First-principles data

formula & symmetry & method & result \\
\hline
Ag3ZnF6 & P21/c, monoclinic & r²SCAN & Zn-site Vzz -4.17 ×10²¹ V/m²; zinc electric field gradient (EFG) asymmetry parameter 0.08; abs(CQ) for Zn 12.3 MHz; frequency of the uppermost Zn NQR line 3.68 MHz \\
Sc2HfGa9 & P4/mmm, tetragonal & r²SCAN & Sc-site Vzz 0.31 ×10²¹ V/m²; scandium electric field gradient (EFG) asymmetry parameter 0.00; abs(CQ) for Sc 1.67 MHz; frequency of the uppermost Sc NQR line 0.357 MHz; Hf-site Vzz -3.51 ×10²¹ V/m²; hafnium electric field gradient (EFG) asymmetry parameter 0.00 \\
YZrRu2 & P4/mmm, tetragonal & r²SCAN & Ru-site Vzz -0.89 ×10²¹ V/m²; ruthenium electric field gradient (EFG) asymmetry parameter 0.84; abs(CQ) for Ru 9.95 MHz; frequency of the uppermost Ru NQR line 2.70 MHz \\
La2PdZn7 & P-4m2, tetragonal & r²SCAN & La-site Vzz -4.82 ×10²¹ V/m²; lanthanum electric field gradient (EFG) asymmetry parameter 0.66; abs(CQ) for La 24.0 MHz; frequency of the uppermost La NQR line 4.91 MHz; Pd-site Vzz 9.01 ×10²¹ V/m²; palladium electric field gradient (EFG) asymmetry parameter 0.00 \\
Pd2AuGa & Fmmm & r²SCAN & Ga-site Vzz 2.00 ×10²¹ V/m²; gallium electric field gradient (EFG) asymmetry parameter 0.55; abs(CQ) for Ga 8.29 MHz; frequency of the uppermost Ga NQR line 4.35 MHz \\
Rh4Pd & Immm, orthorhombic & r²SCAN & Pd-site Vzz -2.18 ×10²¹ V/m²; palladium electric field gradient (EFG) asymmetry parameter 0.03; abs(CQ) for Pd 34.7 MHz; frequency of the uppermost Pd NQR line 10.4 MHz \\
wurtzite-stannite Ag2HgSnSe4 & - & r²SCAN+rVV10 & Ag-site Vzz -4.34 ×10²¹ V/m²; silver electric field gradient (EFG) asymmetry parameter 0.68; Sn-site Vzz 2.05 ×10²¹ V/m²; tin electric field gradient (EFG) asymmetry parameter 0.77 \\
Dy2Co(SO4)2(TeO3)2 & P-1, triclinic & r²SCAN+U & S-site Vzz 1.81 ×10²¹ V/m²; sulfur electric field gradient (EFG) asymmetry parameter 0.65; abs(CQ) for S 3.05 MHz; frequency of the uppermost S NQR line 1.63 MHz \\
Rb2As2P & Fmmm, orthorhombic & r²SCAN+rVV10 & As-site Vzz -19.7 ×10²¹ V/m²; arsenic electric field gradient (EFG) asymmetry parameter 0.63; abs(CQ) for As 148 MHz; frequency of the uppermost As NQR line 78.9 MHz; P-site Vzz -7.18 ×10²¹ V/m²; phosphorus electric field gradient (EFG) asymmetry parameter 0.84 \\
CaAu2Ge2 & I4/mmm, tetragonal & r²SCAN & Ca-site Vzz -0.16 ×10²¹ V/m²; calcium electric field gradient (EFG) asymmetry parameter 0.01; abs(CQ) for Ca 0.157 MHz; frequency of the uppermost Ca NQR line 0.034 MHz; Ge-site Vzz 1.92 ×10²¹ V/m²; germanium electric field gradient (EFG) asymmetry parameter 0.00 \\
La7SbBr12 & R-3, rhombohedral & r²SCAN+rVV10 & Sb-site Vzz 1.11 ×10²¹ V/m²; antimony electric field gradient (EFG) asymmetry parameter 0.00; abs(CQ) for Sb 14.6 MHz; frequency of the uppermost Sb NQR line 4.38 MHz \\
Au14GaGe & Amm2, orthorhombic & r²SCAN & Ga-site Vzz -1.94 ×10²¹ V/m²; gallium electric field gradient (EFG) asymmetry parameter 0.12; abs(CQ) for Ga 8.01 MHz; frequency of the uppermost Ga NQR line 4.01 MHz; Ge-site Vzz 1.76 ×10²¹ V/m²; germanium electric field gradient (EFG) asymmetry parameter 0.14 \\